Simulation summary

Task: estimate the r²SCAN result for a near-interface Ge dangling bond with two Si and one Ge back-bonds at SiO2 on strain-relaxed Si0.5Ge0.5(001) (0.5 Å into the Si0.5Ge0.5 from interface 2, total charge 0, reaction: Ge-H + HF → Ge-F + H2) (remark: one path at one site in one model; not checked against measurements).
Answer: E_IS − [E(neutral passivated site) + E(HF, gas)] -0.03 eV, transition state (TS) energy with the non-interacting neutral passivated defect and HF gas molecule as the reference 1.43 eV and energy of the separated products relative to the separated reactants -0.31 eV